compound; symmetry; system; functional; remark; result; measured
yttrium nickel arsenide (YNi4As2); P4_2/mnm, #136; r²SCAN geometry; r2SCAN + Boltzmann transport with a constant mean free path; "this method missed its lab check; a component's sign depends on the scattering that is assumed; the bands' parts of the mean Hall coefficient nearly cancel, so unequal scattering could change even its sign"; "weak-field ordinary Hall coefficient at 295 K with the magnetic field along the a axis -1.07 ×10⁻¹⁰ m³/C; weak-field ordinary Hall constant at 295 K for a c-axis field (positive if hole-like) 2.72 ×10⁻¹⁰ m³/C; ordinary R_H at 295 K (low-field limit, directional average, negative if electron-like) 0.195 ×10⁻¹⁰ m³/C"; -
wurtzite OZn; -; carbon-on-oxygen substitution, global-minimum configuration found for each charge state; r²SCAN; not checked against measurements; "relaxation volume ΔV_rel of the 0 charge state 2.3 Å^3; formation energy sensitivity to equibiaxial tensile strain in the (001) plane for the defect with charge 0, ∂E_form/∂ε -16 meV/%; dE_f/dε for uniaxial stress ∥ [100] (ε > 0 in tension, q = 0, min. over orientations) -16 meV/%; maximum ∂E_form/∂ε over orientations, uniaxial tension along [100] with lateral relaxation, charge state 0 19 meV/%"; -
oxidation of the Si–Si bond in the silicon cluster model SiF3–SiH3 by aqueous peracetic acid; -; with 3 extra water molecules treated explicitly, 1 mol L⁻¹ etchant, oxidation via a multistep mechanism; LC-ωPBE-D3(BJ)/SMD//B3LYP-D4; this method missed its lab check; "ΔG‡(25 °C, largest rise from reactants or any earlier minimum) 71.8 kJ mol⁻¹; log10 of the pseudo-first-order Eyring rate constant per bond in s⁻¹ at 25 °C and 1 mol/L etchant 0.2"; -
Mg and Ti co-doped wurtzite GaN (25% and 25% of cation sites, respectively); -; fully relaxed Ga24Mg12Ti12N48 supercell, one special quasi-random structure; r2SCAN+rVV10; not checked against measurements; "a-axis lattice constant 3.258 Å; unit-cell dimension along the c axis 5.163 Å"; -
clean (100) facet of MgO; -; "etch step *OH + *OH → *O + H2O(g) (H2O forming from OH and a neighbouring OH; once the site has reacted with 2 HBr), simulation cell of 1.41 nm²"; HSE06-D3(BJ)//r2SCAN+rVV10; "not checked against measurements; a higher saddle may lie on the way; the initial surface may have a lower form; the saddle covers only a later part of the step"; "forward barrier height ΔE‡ 1.56 eV; overall energy barrier (largest increase from any state to a subsequent one, including desorption) 1.88 eV"; -
short-circuited metal-ferroelectric-metal stack of orthorhombic Pca2_1 HfO2(001) with NiO2-terminated LaNiO3(001) on both sides; -; 8 cation planes thick, cubic perovskite LaNiO3 strained to fit the film, abrupt single-domain model, polarization counted from cubic fluorite; HSE06 band edges on the r2SCAN+rVV10 line-up; "this method missed its lab check; the electrode is strained by up to 6.6%; an electrode reconstructed; a band edge is near the Fermi level in r2SCAN+rVV10, so carriers may spill into the film"; "electron Schottky barrier height with polarization pointing away from the interface 5.34 eV; n-type Schottky barrier with polarisation pointing towards the interface 4.97 eV; hole Schottky barrier height with polarization pointing away from the interface 0.78 eV; hole Schottky barrier height with polarization pointing toward the interface 1.15 eV"; -
c-Si; -; defect pair of a single vacancy and oxygen at an interstitial site, spin magnetic moments of 1 and 0 μB in charge states +1 and 0, respectively; HSE; "a lower electronic state was found; one vibration describes it poorly; such values missed their lab check"; "effective harmonic phonon energy of the q = +1 potential energy curve in the +1/0 configuration coordinate diagram 16 meV; Huang-Rhys parameter for charge state 0, from the relaxed geometry of charge state +1 27; effective harmonic phonon energy of the q = 0 potential energy curve in the +1/0 configuration coordinate diagram 13 meV; PL band width W(0 K) for electron capture by the +1 state 0.10 eV"; -
SiI2 adsorbed on Ni/Si-terminated NiSi(010) (axes b < a < c); -; -; r2SCAN+rVV10//rev-vdW-DF2; the same calculation in rev-vdW-DF2 missed its lab check; "adsorbate binding energy (negative = attractive) -3.60 eV; formation energy E_f with respect to gaseous HI, SiH4 and H2 -3.42 eV"; -
zirconium silicide (ZrSi2); Cmcm, #63; (110) face, outer planes as cut: Zr/Zr/Si/Si at depths of 0.0/0.8/1.3/2.0 Å, axes: 3.7 × 14.8 × 3.7 Å; RPBE//rev-vdW-DF2; not checked against measurements; E_vac − E_F 3.22 eV; ZrSi2 (Cmcm): work function = 4.1 eV
a-In-Zn-O (cation ratio In:Zn = 1:3); -; O atom (bonded to 2 In and 2 Zn at 1.94 to 2.18 Å), no defects, quench #2; r²SCAN; "such values missed their lab check; a learned potential made the glass"; "¹⁷O QCC (C_Q) 2.31 MHz; η_Q 0.16"; -
α-cristobalite SiO2(101) with 4.9 × 10¹⁴ F atoms per cm²; -; ligand transfer F* + AlCl3 → Cl* + AlFCl2, which hands Cl to a top Si atom (originally bonded to 3 O and 1 F), surface area of 1.63 nm² per cell; transition-state theory on RPBE//r2SCAN+rVV10; "r2SCAN+rVV10 missed its lab check on barriers; a higher saddle may lie on the way; the products lie above the transition state"; "log10 of the rate in s⁻¹ at which a free site reacts over the barrier with the gas at 1 Torr, 150 °C -11.2; log10 of the rate in s⁻¹ at which a free site reacts over the barrier with the gas at 1 Torr, 250 °C -8.9; log10 of the rate in s⁻¹ at which a free site reacts over the barrier with the gas at 1 Torr, 350 °C -7.3"; -
gaseous AuMe2⁻; -; singlet, anion of: dimethylgold; ωB97X-D3(BJ); -; "charge on the Au atom from Hirshfeld population analysis (HPA) -0.06 e; Hirshfeld charge per methyl ligand -0.47 e"; -
bulk LaCl3; P63/m; etch reaction LaCl3(s) + CH4(g) → LaCl2(CH3)(g) + HCl(g); r2SCAN+rVV10; -; overall reaction energy, normalised to the number of atoms removed 6.25 eV; -
the gas-phase dissociative ionization e⁻ + AsHEt → AsEt⁺ + H + 2 e⁻; -; -; ωB97M-V//ωB97X-D3(BJ); not checked against measurements; thermochemical threshold E_th(0 K) 11.24 eV; -
amorphous Si36N22C28H54 (SiCN:H, [H] = 39 at.%); -; reaction Si-CH3 + H2O → Si-OH + CH4 of one molecule with one Si-CH3 bond, one representative site, d(Si–C) = 1.87 Å, attacked Si bound to 2 N + 2 C, leaving C to 3 H + 1 Si, ∠Si–C–X = 110°, 111°, 113°; rev-vdW-DF2 on r2SCAN+rVV10 geometries; "not checked against measurements; the glass is a bond-switching model"; energy of the pre-reaction complex relative to the gas-phase molecule and the bare glass -0.59 eV; -
H-covered Ge(001)-2×1; -; "reaction BCl3(g) + H* → BCl2* + HCl(g) (exchange with a surface group; the two bonds swap partners) at a surface Ge atom, A = 2.56 nm² per surface cell"; rev-vdW-DF2//r2SCAN+rVV10; not checked against measurements; "binding energy before reaction (negative if bound) -0.29 eV; energy of the separated products relative to the separated reactants 0.48 eV; pre-desorption reaction energy, from separated reactants to adsorbed products 0.30 eV; energy cost of desorbing the gaseous product from the surface 0.17 eV"; -